monoclinic HfO2(-111) hydroxylated to 2.3 bridged and 2.3 terminal OH groups/nm², C atom (bonded to 3 H and Al, and to Hf of the surface) of intact adsorbed AlHMe2, areal coverage of 0.76 per square nanometer by HSE06 ΔSCF on r2SCAN+rVV10 geometries (remark: its lab check passed, but had no case like this; a bond of the surface opens) → core-level C 1s binding energy (from the vacuum level of the adsorbate-free surface, calibrated to one measured line) 288.29 eV
amorphous SiO2 bearing 4.1 fluorine atoms per square nanometer, C atom (bonded to 2 H and 2 C; C-C 1.52 to 1.53 Å) of intact adsorbed BuPO3H2, areal coverage of 0.69 per square nanometer by HSE06 ΔSCF on r2SCAN+rVV10 geometries (remark: its lab check passed, but had no case like this; one small patch, and a learned potential made the glass; the surface is metastable, as it has a lower form) → core-level C 1s binding energy (from the vacuum level of the adsorbate-free surface, calibrated to one measured line) 291.33 eV
bare alpha-Al2O3 (0001), C atom (bonded to 3 H and B, and to Al of the surface) of intact adsorbed BMe3, areal coverage of 0.73 per square nanometer by r2SCAN ΔSCF on r2SCAN+rVV10 geometries (remark: its lab check passed, but had no case like this) → core-level C 1s binding energy (from the vacuum level of the adsorbate-free surface, calibrated to one measured line) 289.72 eV
bare monoclinic ZrO2(-111), C atom (bonded to 3 H and C; 2.1 Å above the adsorbate-free surface's top heavy atom; one of 2 alike) of intact adsorbed GaEt3, coverage 0.75 per nm² by HSE06 ΔSCF on r2SCAN+rVV10 geometries (remark: its lab check passed, but had no case like this) → core-level C 1s binding energy (from the vacuum level of the adsorbate-free surface, calibrated to one measured line) 289.18 eV
bare (0001)-oriented β-Si3N4 surface, C atom (bonded to H, 2 C and Pt; one of 2 alike) of intact adsorbed Pt(MeCp)Me3, areal coverage of 0.67 per square nanometer by PBEsol ΔSCF on r2SCAN+rVV10 geometries (remark: its lab check passed, but had no case like this; the surface is metastable, as it has a lower form; partly dissociated, with a bond stretched by over 18%; at best metastable, as a reacted form is lower) → core-level C 1s binding energy (from the vacuum level of the adsorbate-free surface, calibrated to one measured line) 290.22 eV